Formula	Space group	Case	Method	Calculated lowest direct bandgap [eV]
C18H12Br4	P-1, triclinic	at p = 2 GPa	HSE06+D3(BJ)	1.842
C12H12N2Te2	P-1, triclinic	at p = 2 GPa	HSE06+D3	2.067